Simulation summary

[PBEsol on HSE06 geometries] wurtzite aluminium nitride, vanadium atom occupying an Al lattice site, charge -1, spin 3/2, about C1 symmetry, nucleus: Al with 4 N at 1.83 to 1.91 Å, 3.12 Å from the atom with the most spin: quadrupole coupling eQVzz/h of ²⁷Al = -4.57 MHz, net spin on the atom (in its Voronoi cell) = 0.026 electrons
[r2SCAN on HSE06 geometries] alpha-aluminium oxide, Co atom occupying an Al lattice site (Co_{Al}), charge -1, spin 3/2, about C3 symmetry, nucleus: Al with 6 O at 1.81 to 1.99 Å, 3.18 Å from the atom with the most spin, mean of 3 alike: quadrupole coupling eQVzz/h of ²⁷Al = -3.80 MHz, net spin on the atom (in its Voronoi cell) = 0.001 electrons